SCAN run on Ga-Al compound GaAl₂ (space group I4/mmm, No. 139), (001)-oriented surface, 17.6 Å thick film (remark: doubtful: it includes the strain energy of another functional's geometry) finished: surface energy = 1.06 J/m2
DFT (r2SCAN) run on L12 AlNi₃(111) surface, 4.1 Å thick film finished: density of states within about 0.2 eV of the Fermi level = 0.696 states/eV per atom, spin polarisation near the Fermi level = -56.75 %, largest spin moment on one atom = 0.484 μB